Computed values

MACE-MPA-0 (machine-learned potential) predicts that Ni₃V(101̄0) (P6₃/mmc, no. 194) (8.5 Å thick film) has a surface energy γ of 2.6 J/m². PET-OMAD-S+D3(BJ) (machine-learned potential) gives Rb₅H₃Cl₂ (C2/m, no. 12) a mean atomic volume of 28 A^3/atom. GGA-PBEsol gives the (11-20) surface of Hf2AlN (R-3m) (4.7 Å film) an electronic DOS in a window of about ±0.2 eV centered on the Fermi energy of 0.465 states/eV per atom. GGA-PBEsol predicts that Sn₂CuLi₂ (I4₁/amd, no. 141) has a heat of formation of -0.3 eV atom⁻¹. r2SCAN+rVV10 predicts that a neutral Mn vacancy in Ba2MnS3 (Pnma) (48-atom cell, from the pure elements) (remark: not the ground state; doubtful: it includes the strain energy of another functional's geometry) has a formation energy E_f of 3.6 eV. r²SCAN predicts that a neutral Pt vacancy in Pt₄Rh₄Mo (I4/mmm, no. 139) (supercell size: 27 atoms) has a mean radial shift ⟨Δr⟩ of the defect's first neighbours (negative if inward) of -0.065 Å and a displacement d_max of the most displaced host atom of 0.123 Å. r²SCAN predicts that MgZn2CoF8 (P-1) has a largest local spin magnetic moment μ_spin of 2.768 μ_B and an alloy formation enthalpy from the C2/m parent compounds Mg₃CoF₈ and Zn₃CoF₈ of 1.503 meV atom⁻¹. LDA+U gives the (010) surface of TiVO4 (Imm2) (5.6 Å film) a magnetic moment per atom of 0.2 μB per atom. GGA-PBEsol predicts that Ag₂KRbTe₂ (P3̄m1, no. 164) has a lowest zone-centre optic mode frequency (negative when imaginary) of 36.02 cm^-1. vdW-DF-C09 predicts that a neutral Pb-on-Se antisite defect (next to 1 Cd and 2 Pb) in CdPbSeTe (P1, no. 1) (36-atom supercell, referenced to the pure elements) (remark: doubtful: it includes the strain energy of another functional's geometry) has a formation energy E_f of 1.7 eV. rVV10 gives a sheet of HfZrS2Se2 (C2/m) (1 layer) a conduction-band effective mass of 0.50 m0. TASK gives an isolated sheet of Cd₂MgCl₆ (C2/m, no. 12) (2-layer slab) an ionization potential (IP) of 8.6 eV. GGA-PBEsol gives In replacing Zn in ZnCuAgY₃Mg₃ (P3, no. 143) (1/6 substitution) a substitution energy of -0.4 eV. HISS gives In₃Pd₁₃ (Amm2, no. 38) an electronic DOS in a window of about ±0.4 eV centered on the Fermi energy of 0.401 states/eV per atom. r²SCAN predicts that Mo₅W₄Zr(101) (P4/mmm, no. 123) (6.2 Å thick film) has a surface energy γ of 3.5 J/m². GGA-PBEsol gives Pt₃S₂O₂ (P4₂32, no. 208) a calculated E_g of 0.0 eV.